Compound; Symmetry; Functional; Volume [Å³ per atom]
Y4Ni3Ga16; P4/mmm; DFT (r2SCAN); 17.3
NaSrPO4; Pnma; DFT (r2SCAN); 13.3
LaCo2Ga2; I4/mmm; DFT (r2SCAN); 17.8
Y2CoAgC; P4/mmm; DFT (r2SCAN); 18.3
Y2Co3NiGe4; P-4m2; DFT (r2SCAN); 15.7
Au2ZnSb; C2/m; DFT (r2SCAN); 19.7
Y2ScZn; Imm2; DFT (r2SCAN); 25.8
ZrTi2Au6; C2/m; DFT (r2SCAN); 17.8
C10H8ClN; Pca2_1; r2SCAN+rVV10; 10.1
Hf2Mn3Al; R-3m; DFT (r2SCAN); 16.3
HfNb3S6; P6_322; DFT (r2SCAN); 18.8
Ce2GeNbN5; Cmc2_1; DFT (r2SCAN); 12.9